Simulation summary

According to PBEsol ΔSCF on r2SCAN+rVV10 geometries, a Si atom (in Cl5Si2; bonded to 2 Cl and Si, and to S of the surface) of the adsorbed product of the step S-H* + Si2Cl6 → S-Si(SiCl3)Cl2* + HCl (SiCl3 = trichlorosilyl) on zinc-blende ZnS(110), with one H2S for each top Zn, a third of them split into SH and H (coverage 0.82 per nm²) (remark: not checked against measurements; the surface is metastable, as it has a lower form; the product may have lower forms) has a core-level Si 2p3/2 binding-energy shift (relative to Si bonded to 3 Cl and Si in gaseous Si2Cl6) of -2.22 eV.
According to r2SCAN on HSE06 geometries, Tc substituting for Si (TcSi) in β-Si$_{3}$N$_{4}$ (charge +1, spin 1, about Cs symmetry, nucleus: Si with 4 N at 1.72 to 1.76 Å, 3.23 Å from the atom with the most spin, mean of 2 alike) (remark: the isotropic part lacks core polarization) has an isotropic ²⁹Si hyperfine coupling a of -11.2 MHz and an axial ²⁹Si hyperfine coupling b (A∥ = a + 2b) of -1.21 MHz.
According to LAK on r2SCAN geometries, an O atom (bonded to 2 Ga and 1 Zn at 1.85 to 1.98 Å) in amorphous 2:3:1 indium-gallium-zinc oxide (no defects, quench #4) (remark: such values missed their lab check; a learned potential made the glass) has a quadrupole coupling C_Q of ¹⁷O of 5.29 MHz.
At the r²SCAN level, an In atom (bonded to 5 O; 3.90 Å from the defect) at an O vacancy (charge 0; the missing O was bonded to 2 In and 1 Ga; nearest metals Ga at 1.4 Å, In at 2.1 Å, In at 2.5 Å, Ga at 2.9 Å and Ga at 3.3 Å) in amorphous In-Ga oxide (In:Ga = 1:2) (remark: not checked against measurements; a learned potential made the glass; with the core hole its sign may differ) shows an initial-state In 1s binding-energy shift (relative to its element's mean in the defect-free film) of 0.10 eV and an initial-state In 1s binding-energy shift (relative to the same atom without the defect) of 0.21 eV.
At the r²SCAN level, an O atom (bonded to 3 In; 3.20 Å from the defect) at an O vacancy holding two H (charge 0; as two H on metals; the missing O was bonded to 3 In; nearest metals In at 2.0 Å, In at 2.3 Å, In at 2.5 Å, Zn at 2.9 Å and In at 3.4 Å) in amorphous oxide of In and Zn in the atomic ratio 5:1 (remark: not checked against measurements; a learned potential made the glass; with the core hole its sign may differ) shows an initial-state O 1s binding-energy shift (relative to its element's mean in the defect-free film) of -0.68 eV and an initial-state O 1s binding-energy shift (relative to the same atom without the defect) of -0.03 eV.
According to optB88-vdW//rev-vdW-DF2, the elementary step CH$_{4}$* → CH$_{3}$* + H* on CH$_{3}$-precovered Ru(10$\bar{1}$5) (7.4 CH$_{3}$/nm²) (1.35 nm² of surface per periodic cell) (remark: not checked against measurements) has a reaction energy (each species adsorbed separately) of 0.63 eV.
According to TASK on r2SCAN geometries, bulk ZnSe (F-43m) in which 3.12% of the selenium sites are occupied by arsenic (impurity density 6.9×10²⁰ cm⁻³) (neutral dopants in a periodic supercell, undoped r2SCAN lattice parameters, without SOC) (remark: not checked against measurements) has a magnetic moment per dopant of 0.20 μB, a magnetic moment on As of 0.04 μB and a magnetic moment on As's neighbors of 0.02 μB.
According to DD-PBE0 on HSE06 geometries, Cu substituting for Y (CuY) in bixbyite Y$_{2}$O$_{3}$ (charge +1, spin 1/2, on the Y site with 6 O at a mean 2.28 Å, about C1 symmetry, nucleus: Y with 6 O at 2.20 to 2.29 Å, 2.27 Å from the atom with the most spin) (remark: hardly checked against measurements for such a metal; the isotropic part lacks core polarization) has an isotropic ⁸⁹Y hyperfine coupling a of 8.15 MHz and an axial ⁸⁹Y hyperfine coupling b (A∥ = a + 2b) of -0.17 MHz.